DFT results

We ran DFT-r2SCAN on the H₂ interstitial in amorphous InGaZnO₄ with a low mass density of 5.24 g cm⁻³ (mean for sites next to voids, Fermi energy at the conduction band edge, with respect to gaseous H₂) (remark: a learned potential made the glass; not checked against measurements) and found that its formation energy of molecular H₂ (q = 0) is -0.10 eV.